First-principles data

Crystal  Space group  System  Functional  Remark  net magnetic moment μ [Bohr magnetons per atom]  measured
VSn₂PtS₈  P2/m, no. 10  uniaxial ε_[100] = -3.6%, ε⊥ = 0  OFR2  -  0.08  -
TiMnO3  R3c  at 10 GPa  LDA+U  -  0.00  -
CrAu₂  I4/mmm, no. 139  +2.4% [001] uniaxial strain  LDA  -  0.00  -
Rb₃CrTe₄  I4̄3m, no. 217  (001) biaxial strain, ε = -0.5%  HSE06  -  0.12  -
V₄Mo₃Ni  P4/mmm, no. 123  -  optB86b-vdW+SOC  -  0.08  -
Fe₃PO₇  R3m, no. 160  cell parameters taken from Ni₃PO₇  r²SCAN  -  1.36  -
CdCl2-type CoCl₂  -  -  r2SCAN+rVV10  -  1.00  -
Fe₇Ir  P4/mmm, no. 123  -  r²SCAN  -  2.41  -
Mn₄GeC₂As  P6̄m2, no. 187  -  PBEsol  -  0.84  -
CoIr₄Zn  P4/mmm, no. 123  -  r²SCAN  -  0.30  -
NbFe₂Co₈  C2/m, no. 12  -  PBEsol  -  1.28  -
ScMn₆Al₂Ge₄  P6̄m2, no. 187  AFM, alternating (0001) planes  PBEsol  -  0.00  -
VSn4  I-42m  -  PBEsol  -  0.00  -
CoNi₃Al₂  P4mm, no. 99  -  optB88-vdW  -  0.10  -
VMo₂O₈  P3̄m1, no. 164  -  HSE12s  -  0.09  -
Ni₅S  P1̄, no. 2  cell parameters taken from Pd₅S  optB86b-vdW  doubtful: the cells may differ in a second way, such as a distortion that only some of them made, so their differences needn't come from the stated change  0.19  -
Fe₅Hg  Cmmm, no. 65  -  LDA (VWN)  -  2.00  -
ZrCo₄Cu  F4̄3m, no. 216  tetrahedral magnetic structure  PBEsol  -  0.00  -
Ba2FePtN  P4/mmm  at 4 GPa  optB88-vdW  -  0.00  -
CuTiF₆  I4/m, no. 87  -  optB88-vdW  -  0.12  -
paramontroseite VO₂  -  -  BEEF-vdW  -  0.33  -
NiWO4  P2/c  +2% biaxial strain in the (010) plane  LDA+U  -  0.33  -
UCo₂In  Fm3̄m, no. 225  -  r2SCAN+SOC  doubtful  0.09  -
Pd₂NiIn  P4/mmm, no. 123  -  r²SCAN  -  0.18  -
VPtSe₄  C2/m, no. 12  -  PBEsol+SOC  -  0.20  -
V₂Sn₃Se₁₀  P3̄m1, no. 164  pressurized to 8 GPa  rVV10  -  0.16  -
MnCo₂Pd₄Pt  Fmm2, no. 42  -  PBEsol  -  1.19  -
CoMo₂Ni₃GeSi₅  P4mm, no. 99  -  PBEsol  -  0.03  -
Os₄FeGa₅  P4/mmm, no. 123  -  MGGAC  -  0.27  -
Nb₂MnCu₉  P4/mmm, no. 123  -  HSE06  not the ground state  0.84  -
hcp Ni  P6₃/mmc, no. 194  +1.5% shear deformation between [0001] and [11̄00]  rev-vdW-DF2  -  0.61  unstrained Ni (Fm-3m): saturation moment per atom = 0.606 μB (at absolute zero)
Cr₄AgHgSe₈  F4̄3m, no. 216  -  PBEsol  -  0.79  -